{"compound": "Y2Mo2O7", "space_group": "I41/amd", "method": "HISS", "highest spin magnetic moment among all atomic sites [μ_B]": 1.325}
{"compound": "AlAu₅", "space_group": "P-62m, No. 189", "system": "(10-10) face, 12.9 Å film", "method": "PBEsol", "remark": "doubtful", "work function [eV]": 5.0}
{"compound": "BiHgAs", "space_group": "R3m, No. 160", "system": "(11-20) face, 10.0 Å film", "method": "PET-OMAD-S (machine-learned potential)", "surface energy γ [J/m^2]": 0.3}
{"compound": "ordered Cd₀.₄Hg₀.₄Zn₀.₂Se", "space_group": "I-4m2, No. 119", "method": "HSE06", "calculated largest energy gap near the Fermi level [eV]": 0.746, "calculated E_gap (HOMO-LUMO) [eV]": 0.746}
{"compound": "ScRbTe₂", "space_group": "P6₃/mmc, No. 194", "system": "(11-20) face, 4.3 Å film", "method": "PBEsol", "valence band maximum below the vacuum level [eV]": 4.9}
{"compound": "Ge₂SiC", "space_group": "Pm, No. 6", "system": "neutral missing germanium atom (site 2 of 6), 24-atom cell, from the pure elements", "method": "HSE06", "remark": "doubtful: it includes the strain energy of another functional's geometry", "defect formation enthalpy ΔHf [eV]": 0.9}
{"compound": "V3Mo5", "space_group": "P4/mmm", "system": "Ti substituting for V (site 2 of 2), 8.33% Ti", "method": "PBEsol", "density of states N(E) averaged over approximately EF ± 0.4 eV [states/eV per atom]": 0.653}
{"compound": "Al₅Ag₃", "space_group": "Cm, No. 8", "system": "(010) face, 4.4 Å film", "method": "HSE06", "remark": "doubtful: it includes the strain energy of another functional's geometry", "surface energy γ [J/m^2]": 0.9}